At the r2SCAN+rVV10 shifted to the HSE06 gap level, C10H8N6 [P21/c] shows a refractive index at long wavelengths of 1.80, an electronic permittivity of 3.25, a refractive index at 589 nm of 1.86, a birefringence at long wavelengths of 0.125, a birefringence at 589 nm of 0.137 and a Abbe number of 19.
At the r2SCAN+rVV10 shifted to the HSE06 gap level, Tl2PdBr3Cl [Amm2] shows a refractive index at long wavelengths of 2.11, an electronic permittivity of 4.46, a refractive index at 589 nm of 2.22, a birefringence at long wavelengths of 0.187, a birefringence at 589 nm of 0.241 and an onset of direct absorption at 1 per μm of 3.18 eV.
At the r2SCAN+U shifted to the HSE06 gap level, Al3 La4 Ni1 O12 [#139] shows a refractive index at long wavelengths of 2.13, an electronic permittivity of 4.52, a refractive index at 589 nm of 2.21, a birefringence at long wavelengths of 0.098, a birefringence at 589 nm of 0.136 and an onset of direct absorption at 1 per μm of 2.48 eV.
According to r2SCAN+rVV10 shifted to the HSE06 gap, C6H12N2O2S [P-1] has a refractive index at long wavelengths of 1.72, an electronic permittivity of 2.94, a refractive index at 589 nm of 1.74, a birefringence at long wavelengths of 0.177, a birefringence at 589 nm of 0.201 and a Abbe number of 36.
According to r2SCAN shifted to the HSE06 gap, CaHg2CdF8 [I-4m2] has a refractive index at long wavelengths of 1.65, an electronic permittivity of 2.71, a refractive index at 589 nm of 1.67, a birefringence at long wavelengths of 0.003, a birefringence at 589 nm of 0.003 and a Abbe number of 46.
According to r2SCAN shifted to the HSE06 gap, LiSmW2O8 [P-1] has a refractive index at long wavelengths of 2.05, an electronic permittivity of 4.22, a refractive index at 589 nm of 2.10, a birefringence at long wavelengths of 0.076, a birefringence at 589 nm of 0.085 and a Abbe number of 31.
According to r2SCAN+rVV10 shifted to the HSE06 gap, (O2)PbF5 [P-1] has a refractive index at long wavelengths of 1.72, an electronic permittivity of 2.97, a refractive index at 589 nm of 1.82, a birefringence at long wavelengths of 0.462, a birefringence at 589 nm of 0.614 and a Abbe number of 8.2.
According to r2SCAN shifted to the HSE06 gap, Cu1 Ge4 O12 Y2 [#2] has a refractive index at long wavelengths of 1.74, an electronic permittivity of 3.01, a refractive index at 589 nm of 1.75, a birefringence at long wavelengths of 0.066, a birefringence at 589 nm of 0.070 and a Abbe number of 56.
At the r2SCAN+U+rVV10 shifted to the HSE06 gap level, Cl3 Fr1 Mn1 [#194] shows a refractive index at long wavelengths of 1.76, an electronic permittivity of 3.08, a refractive index at 589 nm of 1.78, a birefringence at long wavelengths of 0.020, a birefringence at 589 nm of 0.022 and a Abbe number of 44.
At the r2SCAN+rVV10 shifted to the HSE06 gap level, TlInNpCl6 [P42nm] shows a refractive index at long wavelengths of 1.90, an electronic permittivity of 3.60, a refractive index at 589 nm of 2.07, a birefringence at long wavelengths of 0.029, a birefringence at 589 nm of 0.049 and an onset of direct absorption at 1 per μm of 2.21 eV.
At the r2SCAN+rVV10 shifted to the HSE06 gap level, AgPuSe2 [P-421m] shows a refractive index at long wavelengths of 2.82, an electronic permittivity of 7.97, a refractive index at 589 nm of 3.56, a birefringence at long wavelengths of 0.038, a birefringence at 589 nm of 0.096 and an onset of direct absorption at 1 per μm of 1.76 eV.
According to r2SCAN shifted to the HSE06 gap, Cu4 K1 Mg1 O13 V3 [#11] has a refractive index at long wavelengths of 2.08, an electronic permittivity of 4.32, a refractive index at 589 nm of 2.16, a birefringence at long wavelengths of 0.117, a birefringence at 589 nm of 0.124 and a Abbe number of 17.
According to r2SCAN shifted to the HSE06 gap, C1 In1 Na2 O7 P1 [#11] has a refractive index at long wavelengths of 1.56, an electronic permittivity of 2.44, a refractive index at 589 nm of 1.58, a birefringence at long wavelengths of 0.075, a birefringence at 589 nm of 0.078 and a Abbe number of 62.
At the r2SCAN+U shifted to the HSE06 gap level, Ca1 Co1 Fe1 La1 O6 [#7] shows a refractive index at long wavelengths of 3.03, an electronic permittivity of 9.21, a refractive index at 589 nm of 2.68, a birefringence at long wavelengths of 0.026, a birefringence at 589 nm of 0.076 and an onset of direct absorption at 1 per μm of 1.83 eV.
At the r2SCAN shifted to the HSE06 gap level, Ag1 As1 Ca1 O4 [#63] shows a refractive index at long wavelengths of 1.82, an electronic permittivity of 3.32, a refractive index at 589 nm of 1.85, a birefringence at long wavelengths of 0.044, a birefringence at 589 nm of 0.046 and a Abbe number of 39.
According to r2SCAN shifted to the HSE06 gap, RbCrOsO6 [P312] has a refractive index at long wavelengths of 2.82, an electronic permittivity of 7.95, a refractive index at 589 nm of 2.01, a birefringence at long wavelengths of 1.027, a birefringence at 589 nm of 0.777 and an onset of direct absorption at 1 per μm of 1.26 eV.
At the r2SCAN shifted to the HSE06 gap level, Ca2 O6 Sb1 Y1 [#146] shows a refractive index at long wavelengths of 1.86, an electronic permittivity of 3.44, a refractive index at 589 nm of 1.88, a birefringence at long wavelengths of 0.025, a birefringence at 589 nm of 0.025 and a Abbe number of 46.
According to r2SCAN+U shifted to the HSE06 gap, Ca1 O4 Ti2 [#88] has a refractive index at long wavelengths of 2.04, an electronic permittivity of 4.18, a refractive index at 589 nm of 2.17, a birefringence at long wavelengths of 0.024, a birefringence at 589 nm of 0.001 and an onset of direct absorption at 1 per μm of 2.45 eV.
According to r2SCAN shifted to the HSE06 gap, C2 O6 Rb1 Sm1 [#15] has a refractive index at long wavelengths of 1.64, an electronic permittivity of 2.70, a refractive index at 589 nm of 1.66, a birefringence at long wavelengths of 0.113, a birefringence at 589 nm of 0.118 and a Abbe number of 60.
According to r2SCAN+rVV10 shifted to the HSE06 gap, C₈H₁₈Cl₂Cu₂S₂ [#14] has a refractive index at long wavelengths of 1.80, an electronic permittivity of 3.24, a refractive index at 589 nm of 1.83, a birefringence at long wavelengths of 0.018, a birefringence at 589 nm of 0.020 and a Abbe number of 37.
At the r2SCAN+rVV10 shifted to the HSE06 gap level, C₁₄H₁₈MgO [#15] shows a refractive index at long wavelengths of 1.72, an electronic permittivity of 2.96, a refractive index at 589 nm of 1.75, a birefringence at long wavelengths of 0.130, a birefringence at 589 nm of 0.142 and a Abbe number of 36.
At the r2SCAN shifted to the HSE06 gap level, Al1 Ga1 Mg1 O4 [#91] shows a refractive index at long wavelengths of 1.74, an electronic permittivity of 3.03, a refractive index at 589 nm of 1.76, a birefringence at long wavelengths of 0.000, a birefringence at 589 nm of 0.000 and a Abbe number of 62.
At the r2SCAN+U shifted to the HSE06 gap level, BaLu2CoO5 [Pnma] shows a refractive index at long wavelengths of 2.04, an electronic permittivity of 4.18, a refractive index at 589 nm of 2.08, a birefringence at long wavelengths of 0.032, a birefringence at 589 nm of 0.036 and a Abbe number of 36.
At the r2SCAN+rVV10 shifted to the HSE06 gap level, RbCdP [P-6m2] shows a refractive index at long wavelengths of 2.79, an electronic permittivity of 7.80, a refractive index at 589 nm of 2.87, a birefringence at long wavelengths of 0.881, a birefringence at 589 nm of 0.770 and an onset of direct absorption at 1 per μm of 1.02 eV.
At the r2SCAN shifted to the HSE06 gap level, Mg4Sb2O [I4/mmm] shows a refractive index at long wavelengths of 3.19, an electronic permittivity of 10.2, a refractive index at 589 nm of 3.93, a birefringence at long wavelengths of 0.076, a birefringence at 589 nm of 0.367 and an onset of direct absorption at 1 per μm of 2.03 eV.
According to r2SCAN+rVV10 shifted to the HSE06 gap, Ac1 Bi1 S4 Tl2 [#10] has a refractive index at long wavelengths of 2.97, an electronic permittivity of 8.85, a refractive index at 589 nm of 3.52, a birefringence at long wavelengths of 0.060, a birefringence at 589 nm of 0.190 and an onset of direct absorption at 1 per μm of 1.88 eV.
At the r2SCAN+rVV10 shifted to the HSE06 gap level, (BBrCl2)(BCl3) [Pm] shows a refractive index at long wavelengths of 1.68, an electronic permittivity of 2.84, a refractive index at 589 nm of 1.71, a birefringence at long wavelengths of 0.210, a birefringence at 589 nm of 0.228 and a Abbe number of 41.
At the r2SCAN+rVV10 shifted to the HSE06 gap level, Tl2CdCl4 [Pbam] shows a refractive index at long wavelengths of 2.02, an electronic permittivity of 4.08, a refractive index at 589 nm of 2.09, a birefringence at long wavelengths of 0.042, a birefringence at 589 nm of 0.047 and a Abbe number of 21.
At the r2SCAN+rVV10 shifted to the HSE06 gap level, C₁₄H₁₉NO [#7] shows a refractive index at long wavelengths of 1.70, an electronic permittivity of 2.87, a refractive index at 589 nm of 1.72, a birefringence at long wavelengths of 0.096, a birefringence at 589 nm of 0.106 and a Abbe number of 34.
According to r2SCAN+rVV10 shifted to the HSE06 gap, CmBr3 [Cmcm] has a refractive index at long wavelengths of 2.07, an electronic permittivity of 4.29, a refractive index at 589 nm of 2.13, a birefringence at long wavelengths of 0.102, a birefringence at 589 nm of 0.114 and a Abbe number of 27.
At the r2SCAN+rVV10 shifted to the HSE06 gap level, I8 K3 Rb3 Sr1 [#166] shows a refractive index at long wavelengths of 1.71, an electronic permittivity of 2.92, a refractive index at 589 nm of 1.75, a birefringence at long wavelengths of 0.002, a birefringence at 589 nm of 0.003 and a Abbe number of 27.
At the r2SCAN+rVV10 shifted to the HSE06 gap level, Cs2Sn3Sb2S10 [P21/c] shows a refractive index at long wavelengths of 2.40, an electronic permittivity of 5.74, a refractive index at 589 nm of 2.58, a birefringence at long wavelengths of 0.082, a birefringence at 589 nm of 0.087 and an onset of direct absorption at 1 per μm of 2.75 eV.